Simulation summary

With PBEsol, we obtain for the (100) NaCaClBr2 surface [Cmcm, orthorhombic] (8.2 Å thick layer) an electron affinity χ of 2.59 eV.

Calculations on the (11-20) RbCdInCl6 surface [P312, trigonal] (10.0 Å thick layer) with LDA yield an electron affinity χ of 4.41 eV.

With LDA, we obtain for a sheet of ZrI2 an electron affinity χ of 3.96 eV.

With r²SCAN+D3(BJ)-ATM, we obtain for the (11-20) ScSH surface [P-6m2, hexagonal] (6.9 Å thick layer) an electron affinity χ of 3.69 eV.

With r²SCAN, we obtain for the (100) In3PAs2 surface [Imm2, orthorhombic] (6.4 Å thick layer) an electron affinity χ of 4.43 eV.

Calculations on an isolated sheet of ordered Sn0.5Ge0.5S0.5Se1.5 [Cm, monoclinic] (1 ML) with LDA (remark: doubtful) yield an electron affinity χ of 5.56 eV.

Calculations on the (11-20) surface of EuAuAs [P63/mmc] (4.4 Å film) with HISS (remark: doubtful) yield an electron affinity χ of 3.36 eV.

With mBEEF, we obtain for the (11-20) CsAcS2 surface [R3m, rhombohedral] (8.8 Å thick layer) an electron affinity χ of 1.52 eV.

With PBEsol, we obtain for the (11-20) AlGeO3 surface [P-31m, trigonal] (7.3 Å thick layer) an electron affinity χ of 5.04 eV.

Calculations on a slab cut parallel to the (11-20) plane of BaZnGe (~9 Å thick) with optB88-vdW yield an electron affinity χ of 2.55 eV.

With PBEsol, we obtain for the (11-20) surface of LuCuZnAs2 [P3m1] (4.0 Å film) an electron affinity χ of 3.46 eV.

Calculations on the (11-20) Na4AgCl5 surface [R-3m, rhombohedral] (4.0 Å thick layer) with HSE06 yield an electron affinity χ of 2.12 eV.

Calculations on the (010) AgZnGaTe3 surface [Cm, monoclinic] (6.5 Å thick layer) with HSE12 yield an electron affinity χ of 3.74 eV.

With PBEsol, we obtain for the (010) surface of Cd3Se2Te [Imm2] (19.8 Å film) an electron affinity χ of 4.57 eV.

Calculations on the (010) InAl2Sb3 surface [Cc, monoclinic] (6.7 Å thick layer) with WC yield an electron affinity χ of 4.65 eV.

With HSE06, we obtain for the (010) RbAgHgSe2 surface [C2/m, monoclinic] (8.8 Å thick layer) an electron affinity χ of 2.69 eV.